First-principles data

VSiSb (space group P4/nmm) by PBEsol -> bulk modulus 142 GPa